Q: What does r²SCAN give for a silicon dangling bond back-bonded to one oxygen and two germanium atoms near the interface of HfO2/SiO2 on Si0.75Ge0.25(001) biaxially strained to match silicon (0.4 Å into the Si0.75Ge0.25 from interface 4, the lower (001) face of Si0.75Ge0.25 against SiO2, total charge 0, reaction: Si-H + H2O → Si-OH + H2) (remark: one path at one site in one model; the products have a lower arrangement; not checked against measurements)?
A: The E_a,rev is 1.44 eV and the ΔE_rxn is 0.98 eV.